Within harmonic transition-state theory on r2SCAN+rVV10//rev-vdW-DF2, the surface reaction Ir(CH2CHCH2)3_ads → Ir(CH2CHCH2)2(CH2CCH2)_ads + H_ads on Ir(211) with 7.7 × 10¹⁴ cm⁻² of preadsorbed CO (supercell area of 1.82 nm²) (remark: the same calculation in rev-vdW-DF2 missed its lab check on clean surfaces' barriers; any barrier to entering the layer is left out; may be too fast, as any rise to the separated fragments isn't counted) is found to have a log10 of the reaction probability per collision from the gas (300 °C, if the layer doesn't block it) of 0.0.
Within harmonic transition-state theory on RPBE//rev-vdW-DF2, the reaction Al(N(CH3)2)3* → Al(N(CH3)2)2* + N(CH3)2* on Al-terminated RuAl(100) precovered with 3.1 N(CH3)2 per nm² (supercell area of 1.61 nm²) (remark: the layer rearranges into a higher form than its reference, and a lower one may exist; the search may have missed a lower arrangement of the layer; any barrier to entering the layer is left out; may be too fast, as any rise to the separated fragments isn't counted) is found to have a log10 of the reaction probability per collision from the gas (300 °C, if the layer doesn't block it) of -22.5.
the reaction MoCp2Cl2* → MoCpCl2* + (Cp)* on Mo(110) precovered with 3.4 C2H5 per nm² (1.75 nm² cell) was studied in harmonic transition-state theory on rev-vdW-DF2 (remark: this method missed its lab check on clean surfaces' barriers; any barrier to entering the layer is left out; only an estimate, as no saddle converged; may be too fast, as any rise to the separated fragments isn't counted), where its log10 of the reaction probability per collision from the gas (300 °C, if the layer doesn't block it) equals 0.0.
the conversion of adsorbed NH3 to adsorbed NH2 plus adsorbed hydrogen on Rh(111) covered beforehand by 1.3 hfac per nm² (1.57 nm² cell, hfac: hexafluoroacetylacetonate) was studied in harmonic transition-state theory on optB88-vdW//rev-vdW-DF2 (remark: the same calculation in rev-vdW-DF2 missed its lab check on clean surfaces' barriers; any barrier to entering the layer is left out), where its log10 of the reaction probability per collision from the gas (300 °C, if the layer doesn't block it) equals -3.9.
the reaction CoCp(CO)2* → CoCp(CO)* + CO* on Co/Si-terminated CoSi(100) precovered with 20.5 Co per nm² (supercell area of 1.56 nm²) was studied in harmonic transition-state theory on optB88-vdW//rev-vdW-DF2 (remark: the same calculation in rev-vdW-DF2 missed its lab check on clean surfaces' barriers; no saddle was found on the path; may be too fast, as any rise to the separated fragments isn't counted), where its log10 of the reaction probability per collision from the gas (300 °C) equals 0.0.
the reaction HCHO* → HCO* + H* on Ru(0001) precovered with 2.0 CH2CHCHCH2 per nm² (1.02 nm² cell) was studied in harmonic transition-state theory on r2SCAN+rVV10//rev-vdW-DF2 (remark: the same calculation in rev-vdW-DF2 missed its lab check on clean surfaces' barriers; any barrier to entering the layer is left out), where its log10 of the reaction probability per collision from the gas (300 °C, if the layer doesn't block it) equals 0.0.
Si2H6(ads) → SiH3SiH2(ads) + H(ads) on NbSi2(10-12) (Si termination, F precoverage 16.3 nm⁻²) (supercell area of 1.53 nm²) was studied in harmonic transition-state theory on r2SCAN+rVV10//rev-vdW-DF2 (remark: the same calculation in rev-vdW-DF2 missed its lab check on clean surfaces' barriers; the layer has a lower arrangement that the search missed; the surface itself rearranges; the layer rearranges into a higher form than its reference, and a lower one may exist; may include a further rebuilding of the surface), where its log10 of the reaction probability per collision from the gas (300 °C, if the layer doesn't block it) equals -15.5.
Within harmonic transition-state theory on rev-vdW-DF2, AlI3(ads) → AlI2(ads) + I(ads) on Al3Ti(110) (Al termination, F precoverage 15.0 nm⁻²) (supercell area of 1.4 nm²) (remark: this method missed its lab check on clean surfaces' barriers; the layer has a lower arrangement that the search missed; the surface itself rearranges; the layer rearranges into a higher form than its reference, and a lower one may exist; may include a further rebuilding of the surface; any barrier to entering the layer is left out; only an estimate, as no saddle converged; may be too fast, as any rise to the separated fragments isn't counted) is found to have a log10 of the reaction probability per collision from the gas (300 °C, if the layer doesn't block it) of -7.1.
Within harmonic transition-state theory on optB88-vdW//rev-vdW-DF2, the reaction Ti(N(CH3)2)2Cl2* → Ti(N(CH3)2)2Cl* + Cl* on Si-terminated C54-TiSi2(111) precovered with 8.8 Cl per nm² (1.36 nm² cell) (remark: the same calculation in rev-vdW-DF2 missed its lab check on clean surfaces' barriers; the barrier may be too high, as the path starts above the reactants' lowest state; the saddle has no imaginary mode on a rigid slab; the surface itself rearranges; counts from the reactant's rearranged layer; the top may be too high, as its layer is in a higher form than the reactant's; the search may have missed a lower arrangement of the layer; may include a further rebuilding of the surface; may be too fast, as any rise to the separated fragments isn't counted) is found to have a log10 of the reaction probability per collision from the gas (300 °C, if the layer doesn't block it) of -17.0.
the reaction MoI4* → MoI3* + I* on Si-terminated tetragonal MoSi2(112) precovered with 19.4 Mo per nm² (1.24 nm² cell) was studied in harmonic transition-state theory on rev-vdW-DF2 (remark: this method missed its lab check on clean surfaces' barriers; the barrier may be too high, as the path starts above the reactants' lowest state; the surface itself rearranges; the layer rearranges into a lower form than its reference; only an estimate, as no saddle converged; may be too fast, as any rise to the separated fragments isn't counted; further bonds break past the saddle), where its log10 of the reaction probability per collision from the gas (300 °C) equals 0.0.
Within harmonic transition-state theory on RPBE//rev-vdW-DF2, the reaction Sc(Me-amd)3* → Sc(CH3NC(CH3)NCH2)(Me-amd)2* + H* on Al/Sc-terminated Al3Sc(111) precovered with 2.0 Me-amd per nm² (2.03 nm² cell, Me-amd: N,N'-dimethylacetamidinate) (remark: the layer rearranges into a higher form than its reference, and a lower one may exist; any barrier to entering the layer is left out; may be too fast, as any rise to the separated fragments isn't counted) is found to have a log10 of the reaction probability per collision from the gas (300 °C, if the layer doesn't block it) of -42.1.
Within harmonic transition-state theory on r2SCAN+rVV10//rev-vdW-DF2, AlI3* dissociation to AlI2* + I* on the (110) face of Al-terminated Al3Ta carrying 8.6 CH3O per nm² (supercell area of 1.4 nm²) (remark: the same calculation in rev-vdW-DF2 missed its lab check on clean surfaces' barriers; the layer has a lower arrangement that the search missed; the surface itself rearranges; only an estimate, as no saddle converged; may be too fast, as any rise to the separated fragments isn't counted) is found to have a log10 of the reaction probability per collision from the gas (300 °C, if the layer doesn't block it) of -8.0.
the elementary step AlI3(ads) → AlI2(ads) + I(ads) on NiAl(110) terminated by both Al and Ni, at a 1-dimethylamino-2-propoxide precoverage of 2.4 nm⁻² (1.64 nm² cell, dmap: 1-dimethylamino-2-propoxide) was studied in harmonic transition-state theory on optB88-vdW//rev-vdW-DF2 (remark: the same calculation in rev-vdW-DF2 missed its lab check on clean surfaces' barriers; the layer has a lower arrangement that the search missed; the saddle has no imaginary mode on a rigid slab; any barrier to entering the layer is left out; may be too fast, as any rise to the separated fragments isn't counted), where its log10 of the reaction probability per collision from the gas (300 °C, if the layer doesn't block it) equals 0.0.
SiH3CH3* dissociation to SiH2CH3* + H* on the (111) face of Si-terminated NiSi2 carrying 1.7 PF3 per nm² (supercell area of 1.15 nm²) was studied in harmonic transition-state theory on RPBE//rev-vdW-DF2, where its log10 of the reaction probability per collision from the gas (300 °C, if the layer doesn't block it) equals -13.8.
Within harmonic transition-state theory on r2SCAN+rVV10//rev-vdW-DF2, the surface reaction SiH3N(CH3)2(ads) → SiH2N(CH3)2(ads) + H(ads) on NiSi(111) (Ni/Si termination, Ni precoverage 7.8 nm⁻²) (supercell area of 1.16 nm²) (remark: the same calculation in rev-vdW-DF2 missed its lab check on clean surfaces' barriers; may be too fast, as any rise to the separated fragments isn't counted) is found to have a log10 of the reaction probability per collision from the gas (300 °C) of 0.0.
Within harmonic transition-state theory on RPBE//rev-vdW-DF2, the reaction Cu(P(CH3)3)(acac)* → Cu(CH3C(O)CHC(CH2)O)(P(CH3)3)* + H* on Al-terminated θ-CuAl2(001) precovered with 5.5 C2H5 per nm² (1.83 nm² cell, acac: acetylacetonate) (remark: the surface itself rearranges; the layer rearranges into a higher form than its reference, and a lower one may exist; may be too fast, as any rise to the separated fragments isn't counted) is found to have a log10 of the reaction probability per collision from the gas (300 °C, if the layer doesn't block it) of -49.8.